Formula; Symmetry; Case; Method; Remark; Result; lab value
Ca6SnO8; Fm-3m; (211) surface; DFT (r2SCAN); on (211), C next to Ca, H to Ca and O; "r2SCAN CH4(g) dissociative chemisorption barrier 0.07 eV; r2SCAN activation energy for dissociation of adsorbed CH4 0.38 eV; CH4 dissociation TS energy (r2SCAN) 0.07 eV"; -
Al3InN4(1 1 0) surface; I-42m, tetragonal; -; DFT (r2SCAN); -; surface energy 2.21 J/m2; -
Ca2Sr2Ba2RbH5S4; C2/m, monoclinic; -; hybrid DFT (HSE06); -; computed direct band gap 3.50 eV; -
Li3Zn4GaAl2Si10S10; C2/m; -; r²SCAN+rVV10; -; "surface energy weighted by Wulff facet area fractions 0.61 J/m2; largest {hkl} Wulff area fraction 60 %; flatness of the equilibrium crystal shape 2.77; formation energy of a 5 nm nanoparticle -0.642 eV/atom"; -
Sr15GeO16; R3m, rhombohedral; -; hybrid DFT (HSE06); -; computed E_gap 3.28 eV; -
Zn5InTe6; R3m; -; MS2; -; "mass per unit volume 5.92 g/cm³; electronic DOS g(EF) 0.08 per eV per atom"; -
ZnNiAs(2 1 0) surface; F-43m, cubic; no spin; DFT (r2SCAN); -; E_vac − EF 4.51 eV; -
In3MgSr2; Fmmm, orthorhombic; -; r²SCAN+rVV10; -; formation energy per atom -0.49 eV/atom; -
Hf3Ru2Ga2; I4/mmm; -; DFT (r2SCAN); -; "mass per unit volume 12.01 g/cm³; cohesion energy 5.86 eV/atom; electronic DOS g(EF) 0.534 per eV per atom"; -
In2Ir4SrGe4; I-42m, tetragonal; -; DFT (r2SCAN); -; total magnetic moment per atom 0.00 Bohr magnetons per atom; -
K6ZnAs2Te; R-3m; -; r²SCAN+rVV10; -; formation energy per atom -0.76 eV/atom; -
TiCa4N4; Cmcm, orthorhombic; -; hybrid DFT (HSE06); -; computed direct band gap 2.79 eV; -
WTiZrN4; P2/m, monoclinic; -; DFT (r2SCAN); -; volume 11.6 Å3/atom; -
HgSe (mercury selenide); Pmma, orthorhombic; -; r²SCAN+rVV10; -; "mass per unit volume 7.84 g/cm³; E_hull (compound itself excluded from the hull) 141 meV/atom; cohesion energy 1.83 eV/atom; electronic DOS g(EF) 0.03 per eV per atom"; "HgSe (F-43m): cohesive energy = 1.82 eV per atom (298 K); HgSe (sphalerite, F-43m): density = 8.25 g/cm³"
Cs5BC5; C2221; -; r²SCAN+rVV10; -; volume 45.0 Å3/atom; -
Mg4ZnO5; P-1; -; DFT (r2SCAN); -; volume 9.4 Å3/atom; -